Bi₂ScS₄Cl (C2/m) / r2SCAN+rVV10 / magnetic moment per atom 0.00 μB per atom
Mg₃Ti₂O₇ (Cmc2₁) / DFT (r2SCAN) / magnetic moment per atom 0.00 μB per atom
galenobismutite (PbBi₂S₄) / r2SCAN+rVV10 / magnetic moment per atom 0.00 μB per atom
MgCoNi (Imma) / DFT (r2SCAN) / magnetic moment per atom 0.69 μB per atom
YAuIn₂ (Cmcm) / DFT (r2SCAN) / magnetic moment per atom 0.00 μB per atom
Sr₄ZnIr₃O₁₂ (P1̄) / DFT (r2SCAN) / magnetic moment per atom 0.25 μB per atom
AgHgSF (Pmma) / DFT (r2SCAN) / magnetic moment per atom 0.00 μB per atom
Ag₃TeSe₄ (Cmmm) / DFT-PBEsol / magnetic moment per atom 0.00 μB per atom